DFT results

According to DFT-r2SCAN, the 12 O atoms (those within 4 Å of the defect) at interstitial H (charge -1; as H on metal; nearest metals Zn at 1.6 Å, Zn at 1.7 Å, Zn at 2.5 Å, Zn at 3.0 Å and Ga at 3.0 Å) in amorphous Ga-Zn oxide (Ga:Zn = 1:5) (remark: not checked against measurements; a learned potential made the glass; usually not the lowest form at this charge; includes a lasting rearrangement of the glass; without the cell's charged background, about 0.2 eV higher per unit of positive charge) has an average initial-state O 1s core-level binding energy shift relative to the same atoms in the defect-free structure of -0.14 eV.
At the DFT-r2SCAN level, the 20 non-hydroxyl O atoms (those within 4 Å of the defect) at an O vacancy holding two H (charge +2; as one H on metal and a hydroxyl; the missing O was bonded to 2 In, 1 Ga and 1 Zn; nearest metals Zn at 2.0 Å, In at 2.2 Å, In at 2.3 Å, Ga at 2.5 Å and In at 3.4 Å) in a-In–Ga–Zn–O with cation ratio In:Ga:Zn = 1:2:1 (remark: not checked against measurements; a learned potential made the glass; without the cell's charged background, about 0.2 eV higher per unit of positive charge) shows an average initial-state O 1s core-level binding energy shift relative to the same atoms in the defect-free structure of 0.23 eV.
At the DFT-r2SCAN level, the 12 O atoms (those within 4 Å of the defect) at an O vacancy holding one H (charge -1; as H on metal; the missing O was bonded to 3 Ga; nearest metals Ga at 1.6 Å, Ga at 2.1 Å, Ga at 2.9 Å, In at 3.1 Å and In at 3.4 Å) in amorphous In-Ga mixed oxide with a molar In-to-Ga ratio of 1:2 (remark: not checked against measurements; a learned potential made the glass; metals trap two of the electrons, and in HSE06 such forms are almost never as stable as charge +1; includes a lasting rearrangement of the glass; without the cell's charged background, about 0.2 eV higher per unit of positive charge) shows an average initial-state O 1s core-level binding energy shift relative to the same atoms in the defect-free structure of 0.03 eV.
According to DFT-r2SCAN, the 13 O atoms (those within 4 Å of the defect) at an O vacancy (charge 0; the missing O was bonded to 3 Ga; nearest metals Ga at 1.3 Å, Ga at 1.4 Å, Ga at 3.0 Å, Ga at 3.2 Å and Ga at 3.5 Å) in amorphous Ga-Zn mixed oxide with a molar Ga-to-Zn ratio of 5:1 (remark: not checked against measurements; a learned potential made the glass; includes a lasting rearrangement of the glass) has an average initial-state O 1s core-level binding energy shift relative to the same atoms in the defect-free structure of -0.02 eV.
At the DFT-r2SCAN level, the 10 non-hydroxyl O atoms (those within 4 Å of the defect) at interstitial H (charge -1; as a hydroxyl; nearest metals In at 2.6 Å, In at 2.6 Å, In at 2.7 Å, Zn at 2.9 Å and In at 2.9 Å) in amorphous In-Zn oxide (In:Zn = 5:1) (remark: not checked against measurements; a learned potential made the glass; it may ionize in a larger cell; metals trap two of the electrons, and in HSE06 such forms are almost never as stable as charge +1; includes a lasting rearrangement of the glass; without the cell's charged background, about 0.2 eV higher per unit of positive charge) shows an average initial-state O 1s core-level binding energy shift relative to the same atoms in the defect-free structure of 0.05 eV.